First-principles data

ScMnFe4 (F-43m), aluminum on the iron site, 1 in 16
functional: r2SCAN meta-GGA
substitution energy E_sub: -1.19 eV